HSE06 hybrid DFT run on TlBa2NbO6 (R-3m) finished: theoretical E_g = 3.97 eV
r²SCAN+rVV10 run on NaSnBr3 (R3c) finished: ρ = 3.90 g/cm3, formation energy ΔE_cp relative to the most competing phases = 32 meV atom⁻¹, cohesive energy = 3.00 eV atom⁻¹
r²SCAN+rVV10 run on NiCuAl2 (Fm-3m) finished: shear modulus μ = 75 GPa, Young's modulus (Y) = 194 GPa
r2SCAN meta-GGA run on CuGaTi2O6 (C2/m) finished: ρ = 4.26 g/cm3, formation energy ΔE_cp relative to the most competing phases = 135 meV atom⁻¹, cohesive energy = 5.78 eV atom⁻¹
HSE06 hybrid DFT run on Be2N4VY (I-42m) finished: theoretical smallest valence-to-conduction band separation at the same k-point = 3.57 eV, theoretical band gap with SOC = 3.35 eV
vdW-DF3-opt2 run on BaInLiS3 (Cmcm) finished: net spin moment = 0.00 μB per atom
a calculation of effective masses (r²SCAN on HSE06's structure, without spin-orbit coupling) run on ordered ZnSe0.875S0.125 (F-43m) finished: electron DOS mass = 0.14 m₀, valence-band DOS effective mass = 2.03 m₀, average effective mass of holes = 0.68 m₀, minimum energy separation to the next conduction band for states near the CBM = 1.09 eV, effective electron mass m_n* in the direction of lowest mass = 0.14 m₀, heaviest principal electron mass = 0.14 m₀
r2SCAN meta-GGA run on BeH6Si3 (P-1) finished: net spin moment = 0.00 μB per atom
DD-r²SCANH with spin-orbit coupling run on A-site-ordered quadruple perovskite Hg3O12PbTi4 (Im-3) finished: offset of the lowest direct gap above the band gap computed with DD-r²SCANH = 0.00 eV
r2SCAN meta-GGA run on CN3ScZr3 (Pm-3m), spin-orbit: if heavy finished: r2SCAN electron-phonon resistivity at room temperature in the lowest-resistivity direction, including any SOC correction = 12.96 uOhm cm, maximum-to-minimum directional resistivity ratio from r2SCAN with any spin-orbit coupling correction = 1.00, r2SCAN Ziman electron-phonon resistivity at 77 K, SOC-corrected where applicable = 0.73 uOhm cm, phonon-limited temperature coefficient of resistivity α (300 K) = 0.482 % per K, Drude relaxation time at room temperature (r2SCAN, with any spin-orbit correction) = 10.2 fs, ω_p (r2SCAN + SOC correction, if any) = 6.08 eV
r2SCAN meta-GGA run on Bi8F6Si(112) surface (P422) finished: specific surface energy = 0.15 J/m^2
r²SCAN+U run on O10Ti2V3 (Pmn21) finished: lowest optical phonon frequency ω_opt(Γ) = 84 cm-1